## t-Hf0.5Zr0.5O2 (P42/nmc), lattice-matched to the polar phase's (101) plane under 0% biaxial strain, own minimum-energy orientation, cation disorder from a single Hf16Zr16O64 SQS
r²SCAN+rVV10 results
average Z*_Born(Hf): 5.32 e
average Z*_Born(Zr): 5.40 e
average Z*_Born(O): -2.68 e